DFT results

crystal  space group  system  theory  remark  result
Fe adatom on a free-standing 1H-NbS₂ monolayer containing a single top-layer S vacancy  -  where it lands from below  rev-vdW-DF2  -  electrons lost by Fe according to Bader charge analysis 0.56 e; Hirshfeld atomic spin moment, Fe 2.32 μB; total magnetic moment 2.64 μB; shortest Fe-S distance 2.15 Å; shortest Fe-Nb distance 2.73 Å
m-hafnia  -  Irᵢ, net spin 1 μB at charge +2 and 0 μB at charge +1  r2SCAN  -  configuration-coordinate difference ΔQ between the q = +2 and q = +1 equilibrium geometries 2.53 amu^½ Å; peak atomic displacement for the +2/+1 charge-state pair 0.16 Å
monoclinic GaAl₇N₈  Cm  Ta_Al, an ordered alloy, on the 4b site with 4 N neighbours at a mean 1.89 Å  G0W0 from r2SCAN + r2SCAN relaxation energies  spin-orbit coupling matters here, and is left out; less sure for a partly filled d or f shell; the host's gap may be too narrow; not converged with the cell's size; not checked against measurements  charge-state transition level (2+/+) referenced to the VBM 3.60 eV
zincblende silicon carbide  -  Fᵢ, charge +1, no free-carrier scattering, 1e20 defects/cm³  HSE06 (partly with r2SCAN force constants) + T-matrix and Boltzmann transport  the same calculation in r2SCAN missed its lab check on dopants that give free carriers; the defect's scattering is probably a little low; may not be converged in the phonon mesh; from a small supercell, whose images affect the defect strongly; rough, as an atom is too loosely held to be harmonic  relative decrease in lattice thermal conductivity κL at 300 K 42 %; Δ(1/κ) at 300 K 1.3 m K/kW
monoclinic IGZO (InGaZnO₄)  P2/m  Gaᵢ, Ga and Zn ordered in rows, charge +2, spin 1/2, about Cs symmetry, nucleus: O with 2 Ga at 1.93 to 2.03 Å and 2 In at 2.27 Å, 3.07 Å from the atom with the most spin  HSE06  this charge is never the stable one  a_iso(¹⁷O) -81.5 MHz; anisotropic ¹⁷O hyperfine coupling constant b (A∥ = a + 2b) -10.5 MHz; ¹⁷O nuclear quadrupole coupling e²Qq/h -1.95 MHz; η 0.86; site spin magnetisation (Voronoi-cell integration) 0.073 electrons; atomic s spin population ρs (PAW sphere) 0.009 electrons
N-terminated (101̄1) surface of epsilon-phase TaN containing one Br-on-Ta point defect at a depth of 3.3 Å  -  -  r2SCAN+rVV10 on rescaled rev-vdW-DF2 geometries  the same calculation in rev-vdW-DF2 missed its lab check on pure metals  energy to replace one tantalum atom with bromine, referred to gaseous HBr less half a molecule of H₂ and to solid tantalum 7.30 eV
interstitial O at the asymmetric 52.2° grain boundary (3 -4 0)/(2 -11 10) (Σ75) in fcc Rh  -  site ranked 52 of 164 from the most stable by a learned potential, 0.92 solute atoms per nm²  r2SCAN  the solute changed the boundary's structure  minimum O-Rh distance 2.00 Å; QTAIM (Bader) atomic charge of the O solute -0.86 e; atomic volume of the O solute (Voronoi) 12.8 Å3
pristine Cu(111)  -  ordered monolayer of the carboxylic acid C19H38O2 (R-COOH → RCOO* + ½ H2, R = octadecyl), 3.64 molecules per nm², 1 per cell  rev-vdW-DF2  this kind of calculation missed its lab check; such changes were mostly too negative  change in work function after coating (Δφ) -0.91 eV
hydrogenated amorphous silicon, with 10% H (modelled as H12Si108)  -  one HF molecule, at one cell's lowest site, centred 2.89 Å from the nearest atom of the undisturbed glass, closest contact H to Si 2.28 Å  r2SCAN+rVV10  not checked against measurements; a learned potential made the glass; for the intact gas, which may also react with the glass  dissolution energy (referenced to the free gas, negative if favorable) -0.24 eV; zero-point correction to the dissolution energy 0.03 eV
beta-Si3N4  P63/m  Hf on Si's site next to Si on N's site, charge +4, Cs symmetry, local vibrational mode: the 4th highest of 4 found about its light atoms, mostly of atoms other than the defect's Si, in a phonon gap  r2SCAN  further local modes may be missing; may lie within the host's longitudinal optical band  fraction of the mode's kinetic energy on one N atom 1.87 Å from the defect Si atom 0.53; fractional contribution to the mode's kinetic energy from the larger contributor of 2 nitrogen atoms 1.75 Å from the defect's silicon 0.05; fraction of the mode's kinetic energy on one N atom 1.66 Å from the defect Si atom 0.04; squared amplitude of the mode's normalized mass-weighted eigenvector on one Si atom 2.49 Å from the defect's Si 0.04; kinetic energy distribution (KED) fraction for the more weakly contributing of 2 N atoms located 1.75 Å from the defect Si 0.03; fractional contribution to the mode kinetic energy from a N atom in the neighbourhood of the defect 0.03
cubic silicon (Si)  Fd3̄m  in biaxial tension in (111), equal strains in the plane, free along its normal  r2SCAN  -  in-plane normal stress in the [11̄0] direction at the highest stress (tensile positive, compressive negative) 18.7 GPa; normal stress along the in-plane direction transverse to [11̄0] at the highest stress (tensile positive, compressive negative) 18.7 GPa; min. Si-Si distance at max. stress (neighbors defined at zero strain) 2.36 Å; d_max(Si–Si) at peak stress over the neighbour pairs of the undeformed lattice 2.70 Å
NiAl3  Pnma  -  rev-vdW-DF2  not checked against measurements  free energy of formation at 200 °C from harmonic phonons -0.403 eV atom⁻¹; free energy of formation at 300 °C from harmonic phonons -0.400 eV atom⁻¹; free energy of formation at 400 °C from harmonic phonons -0.397 eV atom⁻¹
Zr(OH)₄(H₂O)₂ + C₂H₆O₂ = Zr(C₂H₅O₂)(OH)₃(H₂O) + 2 H₂O (aqueous)  -  ligand, in any protonation state: ethylene glycol  PBE0-D3(BJ)/SMD//B3LYP-D4 with no outer waters  not checked against measurements, and ωB97M-V/SMD's mean absolute error on binding constants is 8.1 log units  log Keq at 25 °C 1.5
Ru(0001) with 4.0×10¹⁴ cm⁻² F adsorbed on the terrace  -  etch step *RuF + *F → RuF2(g) (the Ru is an adatom, and takes F from the terrace), 1.01 nm² cell  RPBE//r2SCAN+rVV10  not checked against measurements; the open-shell product is less sure  effective activation energy Ea,eff (largest uphill climb from any state to a later one, desorption included) 3.10 eV
OH-terminated amorphous SiO₂ (4.1 OH nm⁻²)  -  C atom (in C5H13O2Si; bonded to 2 H and 2 C) of the adsorbed product of the step O-H* + Si(nPr)(OMe)3 → O-Si(nPr)(OMe)2* + MeOH, coverage 0.69 per nm²  r2SCAN ΔSCF on r2SCAN+rVV10 geometries  not checked against measurements; one small patch, and a learned potential made the glass; the surface is metastable, as it has a lower form; the product may have lower forms  core-level C 1s binding-energy shift (relative to C bonded to 2 H and 2 C in gaseous Si(nPr)(OMe)3) 0.28 eV; initial-state part of the C 1s shift (relative to C bonded to 2 H and 2 C in gaseous Si(nPr)(OMe)3) 0.79 eV; final-state (screening) part of the C 1s shift (relative to C bonded to 2 H and 2 C in gaseous Si(nPr)(OMe)3) -0.51 eV
the gas-phase dissociative ionization e⁻ + RhF2Cl → RhFCl + F⁺ + 2 e⁻  -  -  ωB97M-V//ωB97X-D3(BJ)  not checked against measurements  thermochemical reaction threshold ΔE(0 K) 20.17 eV
δ-Ni₂Si(100) slab (cell axes b < a < c) with Ni termination and a CHC adsorbate layer  -  1.05 nm² cell  rev-vdW-DF2  -  work function at a coverage of 1.0 per nm² 4.88 eV; average Bader charge per adsorbate at a coverage of 1.0 nm⁻² -0.49 e; work function at a coverage of 1.9 per nm² 4.74 eV; average Bader charge per adsorbate at a coverage of 1.9 nm⁻² -1.04 e; work function at a coverage of 2.9 per nm² 4.70 eV; average Bader charge per adsorbate at a coverage of 2.9 nm⁻² -0.88 e
Pt_3 cluster on the clean TiN(100) surface  -  unreacted with the surface  PBEsol  the same calculation in r2SCAN+rVV10 missed its lab check  energy of the heaped or upright form less the flat-lying form -0.48 eV
gaseous WOCl4(OMe2)  -  name: tetrachloro(dimethyl ether)oxotungsten  ωB97M-V without VV10//ωB97X-D3(BJ)  -  permanent dipole moment (PDM) 4.52 D
orthorhombic neodymium gallate  -  -  PBEsol  -  static k value (at 0 K) 21
H₂ interstitial in amorphous In-Ga oxide with a cation ratio of In:Ga = 1:2  -  -  HISS  a learned potential made the glass; not checked against measurements  scatter (one standard deviation) among sites beside voids of the lowest single-step reaction barrier from H₂ to one H on a metal atom and an OH group in charge state 0 0.20 eV; σ(min. single-hop Ea) over void-adjacent sites (H₂ migration, q = 0) 0.58 eV
single Cu atom adsorbed on clean GaN(101̄0)  -  -  r2SCAN+rVV10  -  nearest N neighbor distance in the transition-state geometry of the most favorable hop 2.30 Å; height above the topmost atom of the clean surface at the saddle point of the lowest-barrier hop 1.18 Å; Bader charge at the saddle point for the most favorable hop 0.28 e; adatom spin moment magnitude (Hirshfeld) at the lowest-barrier hopping saddle point 0.30 μB
the second intermediate in the aqueous cleavage of the Si-Si bond of Si(SiH3)2(OH)-SiH3 (a cluster model of silicon) by water (helped by ethylenediamine)  -  3 further explicit waters, etchant at 1 mol/L, associative path; at this point: with the bond broken and a new group on the center  ωB97M-V/SMD//B3LYP-D4  -  intrinsic atomic orbital partial charge on the central silicon atom 1.06 e; leaving Si atom charge (IAO) -0.27 e
SrCd2Ga2  I4/mmm  r2SCAN structure  HSE06 + Boltzmann transport with a constant mean free path  the same calculation in r2SCAN missed its lab check  low-field ordinary Hall constant at 295 K for a field applied along the a direction (positive if hole-like) 2.21 ×10⁻¹⁰ m³/C; ordinary Hall coefficient R0 in the low-field limit (T = 295 K, H ∥ c, negative for electrons) 1.17 ×10⁻¹⁰ m³/C; low-field ordinary Hall constant at 295 K, averaged over field directions (positive if hole-like) 1.86 ×10⁻¹⁰ m³/C
gas-phase reaction AuBr → Au + Br  -  -  CCSD(T)//PBE0-D3(BJ)  not checked against measurements  bond dissociation enthalpy (BDE) at 298 K 251.3 kJ/mol
tetragonal TaNi₂  I4/mmm  r2SCAN structure  HSE06  the lattice has imaginary phonons at 295 K in one or more functionals  average Fermi velocity 6.36 ×10⁵ m/s
aqueous conversion of [Ti(C8H5O4)(OH)3(H2O)2] (distorted octahedral, singlet, ligand bound by 1 carboxyl O, protonated at carboxyl O) to [Ti(C8H5O4)(OH)3(H2O)] (octahedral, singlet, ligand bound by 2 carboxyl O, protonated at carboxyl O)  -  balanced by liquid water; ligand, in any protonation state: phthalate  r2SCAN-D4/SMD//B3LYP-D4 with no outer waters  not checked against measurements  standard Gibbs free energy change at 25 °C -7.1 kJ/mol
elementary step Si₂H₆* + * → SiH₃SiH₂* + H* on tetragonal MoSi₂(112) with Si termination  -  -  harmonic transition-state theory on RPBE//rev-vdW-DF2  the reactant is unbound in this method, so this means little  log10 of the rate constant of the forward reaction in s⁻¹ at 200 °C 7.7; log10 of the rate constant of the forward reaction in s⁻¹ at 300 °C 8.4; log10 of the rate constant of the forward reaction in s⁻¹ at 400 °C 9.0
bare TiN(100) versus amorphous SiO2 with 4.1 OH per nm²  -  initial uptake of MoCl5 after the inhibitor bis(dimethylamino)dimethylsilane (100 Pa; a full layer wherever it stays), precursor at 10 Pa  transition-state theory on r2SCAN+rVV10 (no better than guessing on published processes)  this method missed its lab check on sticking probabilities; first steps on ideal surfaces, not a film's selectivity; one patch of a glass that a learned potential made; the slab has a lower form; this approach missed its lab check on selectivity  decimal log of the ratio of uptake rates on TiN(100) and on SiO₂ at 250 °C 6.8
aqueous Si-N scission of SiF₃-N(SiH₃)₂ (SiN cluster model) by 2 HF  -  3 further explicit waters, etchant at 1 mol/L, its parts already together, associative path  ωB97M-V/SMD//B3LYP-D4  this method missed its lab check  Gibbs energy change ΔG for forming the prereaction complex from the separated reactants at 25 °C 28.2 kJ/mol; first transition-state Gibbs energy referenced to infinitely separated reactants (silicon–fluorine bond formation and 2 hydrogen transfers, 25 °C) 39.4 kJ/mol; G_rel of the 1st intermediate (adduct, T = 25 °C, referenced to separated reactants) 7.8 kJ/mol; ΔG of TS2 vs. separated reactants (H transfer, 25 °C) 22.3 kJ/mol; G_rel of intermediate 2 (adduct, 25 °C, reference: reactants at infinite separation) 7.8 kJ/mol; free energy of the Si–O bond-forming transition state TS3 relative to the isolated reactants at 25 °C 16.7 kJ/mol
polar orthorhombic HfO₂ doped with 6.25% Sc (cation-site basis) with both compensating (1.56%) and uncompensated (1.56%) vacancies on the O sites  -  stress-free, one quasi-random Hf30Sc2O62 cell, uniform polarization reversal with the polar and spacer layers swapping roles  r2SCAN  not checked against measurements  energy of the polarization-reversed state with respect to the starting state, for a fixed dopant arrangement 10.6 meV per formula unit; spontaneous polarization Ps (half the switched charge along c) 52.1 μC/cm²
pristine Ag(111)  -  ordered monolayer of the thiol C4H10S (R-SH → RS* + ½ H2, R = butyl), 3.97 molecules per nm², 2 per cell  rev-vdW-DF2  not checked against measurements; without the metal adatoms that real thiolates bind  reaction energy per molecule relative to the uncoated surface and gas-phase molecules (negative = favorable) -0.98 eV; area-normalised energy of reaction between the uncoated substrate and the vapour (negative when exothermic) -3.9 eV/nm²